First-principles data

Compound	System	Method	Remark	Energy relative to the bulk rutile (P42/mnm) phase and free HF at 0 K [meV per cation]	Energy of the crystal that it was cut from relative to the bulk rutile (P42/mnm) phase [meV per cation]
unsupported (210) thin film of brookite-phase TiO$_{2}$ with 4 cation layers	4 adsorbed HF per face per 73 Å² surface unit cell, indices based on a 9.2 × 5.4 × 5.1 Å unit cell	r2SCAN on r2SCAN+rVV10 geometries	not checked against measurements; these methods wrongly put other TiO2 phases below rutile	-171.9	-28.7